We ran PET-OMat-S (machine-learned potential) on CaBa2Se3 (P-3m1) and found that its bulk modulus B is 39 GPa.
When Mn2FeSi (F-43m) (on the lattice of Mn2FeGe) is calculated with r2SCAN+rVV10, the net spin moment is 2.02 Bohr magnetons per atom.
We ran rVV10 on MoZrS2Te2 (P3m1) and found that its lowest ω_opt(Γ) (< 0 if imaginary) is 21.28 1/cm.
When AlAsO4 (Cmmm) is calculated with DFT-HSE06 (remark: doubtful: it includes the strain energy of another functional's geometry), the total energy with respect to the I-4 structure is 38.92 meV atom⁻¹.
We ran SOGGA on Pt2LaSrP2 (P-3m1) and found that its formation energy is -1.25 eV/atom.
When Li2CuAs (F-43m) is calculated with DFT-r2SCAN, the formation energy is -0.57 eV/atom.
When HfNi6Sn (P-6m2) is calculated with DFT-r2SCAN, the basal-plane ρ_e-ph at 300 K is 47.51 μΩ-cm, the c-axis ρ_e-ph at 300 K is 14.83 μΩ-cm, the dimensionless electron–phonon coupling λ_el-ph is 0.203 and the electron mean free path λ (300 K) is 7.896 nm.
When Li6SrF8 (R-3) is calculated with DFT-HSE06, the calculated minimum direct band gap is 9.813 eV.
When GaAl2ScN4 (Pmm2) is calculated with r2SCANh, the calculated VBM–CBM gap is 3.78 eV.
We ran DFT-HSE06 on YLaRbKTeS3 (Pm) and found that its volume is 31.0 Å^3/atom.
We ran DFT-r2SCAN on MoTa5CN5 (P3m1) and found that its electronic density of states near the Fermi level (within about 0.4 eV) is 0.233 states/eV per atom.
We ran DFT-HSE06 on Cu (Fm-3m) (ε = +2% along [110], all other strain components zero) and found that its calculated VBM–CBM gap is 0.00 eV. As measured, unstrained Cu (Fm-3m) has a band gap of 0 eV (a metal, no gap).
We ran rMS-RPBEl on Au2InSb (Pm) and found that its calculated VBM–CBM gap is 0.00 eV.
We ran HISS on MoW4Nb (C2/m) and found that its lowest ω_opt(Γ) (< 0 if imaginary) is 163.6 1/cm.
When YInSc2N4 (P2/m) is calculated with N12, the formation energy is -1.12 eV/atom.
When Zn2Pt (I4/mmm) is calculated with DFT-r2SCAN, the crystal density is 12.52 g/cm^3, the average nearest-neighbor distance ⟨d_NN⟩ is 2.657 angstrom, the length of lattice vector a is 2.828 angstrom, the unit-cell parameter c is 10.81 angstrom and the average distance from the Zn site to its 12 nearest neighbors is 2.749 angstrom.